Simulation summary

Compound & Space group & Case & Functional & Remark & Result \\
\hline
orthorhombic ZnGeAsP & I2$_1$2$_1$2$_1$, No. 24 & (001) face, outermost layer half a layer of As, subsurface ZnGe & r²SCAN & - & surface energy σ 0.83 J/m2 \\
BaSbO2Cl & Cmcm & Sb vacancy & r2SCAN with HSE06 band edges & further charges may be stable & charge-state transition level (-2/-3) referenced to the VBM 2.39 eV; charge-state transition level (-2/-3) under the CBM 1.59 eV \\
triclinic scandium(III) sulfide & P$\bar{1}$, No. 2 & zinc at the scandium position, 2i site at (0.33, 0.33, 0), under the growth conditions most favorable for the defect & r2SCAN with HSE06 band edges & further charges may be stable & defect formation energy at mid-gap 0.99 eV \\
trigonal rubidium hexafluorohafnate & P$\bar{3}$m1, No. 164 & (0001) face, outermost layer Rb, subsurface 3 F, from the bulk band edges & r²SCAN & - & ionization potential (IP) 8.52 eV \\
triclinic Sr$_2$Sc$_2$(B$_2$O$_5$)(BO$_3$)$_2$ & P$\bar{1}$, No. 2 & (010) face, outermost layer O, subsurface SrO & r²SCAN & - & surface energy σ 0.81 J/m2 \\
orthorhombic Y$_2$Cu$_2$O$_5$ & Pnma, No. 62 & (100) face, outermost layer CuO$_2$, subsurface CuO$_2$ and Y$_4$O$_2$ & r²SCAN & - & surface energy σ 0.84 J/m2 \\
monoclinic potassium nitrite & Cm, No. 8 & neutral vacant oxygen site, O-rich regime & r²SCAN & - & formation energy without structural relaxation 2.62 eV; net moment change 2 μ_B \\
tetragonal BaCrS$_2$ & P4/nmm, No. 129 & (001) face, outermost layer S, subsurface Ba & r²SCAN & - & change in distance of the outermost S atoms from the slab midplane on relaxation -0.01 Å \\
rhombohedral Ba$_2$Mg(BO$_3$)$_2$ & R$\bar{3}$m, No. 166 & nitrogen at the oxygen position & r2SCAN with HSE06 band edges & - & ZPL (e⁻ capture at q = 0) 3.84 eV; Franck–Condon relaxation energy on electron trapping by the 0 charge state 1.02 eV; average phonon energy ⟨ħω⟩ for electron trapping at a defect of charge 0 84 meV; lower-bound estimate of the Huang–Rhys parameter S for electron trapping in charge state 0 12.1; classical barrier for nonradiative electron capture in the 0 charge state 1.95 eV; luminescence band maximum for radiative capture of an electron by the defect with charge 0 2.82 eV \\
trirutile lithium hexafluorotitanate & - & (110) face, outermost layer F, subsurface 2 F & r²SCAN & - & surface energy σ 0.30 J/m2 \\
aluminum nitride & - & defect pair of yttrium at the aluminum position and a vacant aluminum site & HSE & Y_Al–v_Al can rearrange into a lower defect; another spin is within 0.1 eV & total magnetization for charge state q = 0 3 μ_B \\
tetragonal BaNi$_2$P$_2$ & I4/mmm, No. 139 & (101) face, outermost layer half a layer of Ba, subsurface Ni & r²SCAN & - & direction-averaged surface stress (tensile positive) 0.6 N/m \\
tetragonal NbO(AsO$_4$) & P4/n, No. 85 & fluorine at the oxygen position, Wyckoff site 2c, atomic coordinates 0.25, 0.25, 0.73 & HSE & further charges may be stable & charge-state transition level (+1/0) referenced to the VBM 3.83 eV; charge-state transition level (+1/0) under the CBM 1.00 eV \\
L12 Mn$_3$Ge & - & Cu at infinite dilution & r²SCAN & it replaces Mn & enthalpy of solution at saturation 0.48 eV; solute misfit volume -0.5 Å³ per solute atom \\
YbAuIn & P-62m & (10-10) surface, ending in half a plane of YbAuIn over In & r²SCAN & - & WF 3.71 eV \\
Li6Ho(BO3)3 & P21/c & Li on Ho's site & r2SCAN with HSE06 band edges & further charges may be stable; 4f levels left out & charge-state transition level (-1/-2) referenced to the VBM 2.60 eV; charge-state transition level (-1/-2) under the CBM 3.99 eV \\
Y2O2(O2) & C2/m & (001) surface, ending in O over Y & r²SCAN & - & direction-averaged surface stress (tensile positive) 3.9 N/m \\
orthorhombic Mg$_6$Ge$_2$Si & Immm, No. 71 & (110) face, outermost layer 3 Mg, subsurface Ge$_2$Si, from the bulk band edges & HSE & - & electron affinity χ 2.80 eV \\
monoclinic Cu$_2$CdGeTe$_3$S & Cm, No. 8 & indium at the cadmium position & HSE & - & charge-state transition level (+1/0) referenced to the VBM 0.74 eV; charge-state transition level (+1/0) under the CBM 0.02 eV \\
orthorhombic BaZn$_2$O$_3$ & Immm, No. 71 & (011) face, outermost layer half a layer of Ba, subsurface O, from the bulk band edges & HSE & - & electron affinity χ 0.64 eV \\
monoclinic Cs$_2$RbCo(CN)$_6$ & P2$_1$/c, No. 14 & (010) face, outermost layer N (out of CN$_2$), subsurface CN (out of CN$_2$), C, Cs, N, C, RbCo, C, N, Cs, C, CN$_2$, CN$_2$ and C, from the bulk band edges & r²SCAN & - & ionization potential (IP) 7.59 eV \\
bixbyite In2O3 & Ia-3 & Mo on In's site next to interstitial O & HSE & - & charge-state transition level (+3/+1) referenced to the VBM 1.17 eV; charge-state transition level (+3/+1) under the CBM 1.43 eV; charge-state transition level (+1/0) referenced to the VBM 2.33 eV; charge-state transition level (+1/0) under the CBM 0.28 eV \\
Cu$_2$Zn$_{0.625}$Mg$_{0.375}$SiS$_4$ & Pmn2$_1$, No. 31 & random-alloy phase & r²SCAN & - & heat of formation -0.74 eV/atom \\
GeSb4Se7 & P-3m1 & (0001) surface, ending in Se over Sb, Se and Sb, from the bulk band edges & HSE & - & electron affinity χ 4.77 eV \\
monoclinic Pb$_4$O(BO$_3$)(PO$_4$) & P2$_1$/c, No. 14 & chlorine at the oxygen position, at (0.21, 0.72, 0.16), Wyckoff 4e, for the growth condition that minimizes the defect's E$_f$ & r2SCAN with HSE06 band edges & further charges may be stable & ΔE$_f$(q = +1) with the Fermi energy at the VBM -0.75 eV; ΔE$_f$(q = 0) with the Fermi energy at the VBM 2.50 eV; ΔE$_f$(q = -1) with the Fermi energy at the VBM 4.91 eV \\
hexagonal molybdenum sulfide selenide & P$\bar{6}$m2, No. 187 & promethium at the molybdenum position, Wyckoff site 1a, x = 0, y = 0, z = 0 & HSE & further charges may be stable; 4f levels left out & charge-state transition level (0/-1) referenced to the VBM 0.08 eV; charge-state transition level (0/-1) under the CBM 0.91 eV \\
monoclinic InSbSe & Cm, No. 8 & vacant selenium site, under growth conditions most conducive to the defect, on the 2a site at (0.89, 0, 0.22) & r2SCAN+rVV10 with HSE06 band edges & further charges may be stable & ΔE$_f$(q = +2) with the Fermi energy at the VBM 1.57 eV; ΔE$_f$(q = +1) with the Fermi energy at the VBM 1.45 eV; ΔE$_f$(q = 0) with the Fermi energy at the VBM 1.36 eV; ΔE$_f$(q = -1) with the Fermi energy at the VBM 2.74 eV; ΔE$_f$(q = -2) with the Fermi energy at the VBM 4.57 eV \\
YF3 & P63/m & Ca on Y's site & r2SCAN with HSE06 band edges & further charges may be stable & charge-state transition level (0/-1) referenced to the VBM 2.53 eV; charge-state transition level (0/-1) under the CBM 7.90 eV \\
orthorhombic MnNi$_5$ & Cmmm, No. 65 & (131) face, outermost layer MnNi$_5$, subsurface MnNi$_5$ & r²SCAN & - & surface energy σ 2.15 J/m2 \\
L12 TaRh$_3$ & - & (110) face, outermost layer half a layer of Rh, subsurface TaRh & r²SCAN & - & WF 4.26 eV \\
orthorhombic Mg$_5$(BO$_3$)$_3$F & Pnma, No. 62 & vacant oxygen site, Wyckoff 8d, x = 0.01, y = 0.14, z = 0.81 & r2SCAN with HSE06 band edges & further charges may be stable & ZPL (e⁻ capture at q = +1) 3.77 eV; Franck–Condon relaxation energy on electron trapping by the +1 charge state 2.53 eV; average phonon energy ⟨ħω⟩ for electron trapping at a defect of charge +1 56 meV; lower-bound estimate of the Huang–Rhys parameter S for electron trapping in charge state +1 44.9; classical barrier for nonradiative electron capture in the +1 charge state 0.15 eV; luminescence band maximum for radiative capture of an electron by the defect with charge +1 1.24 eV \\
CdGe0.875Si0.125P2 & I-42d & random alloy & r²SCAN & - & average Ge–P nearest-neighbor distance 2.34 Å; average Si–P nearest-neighbor distance 2.27 Å \\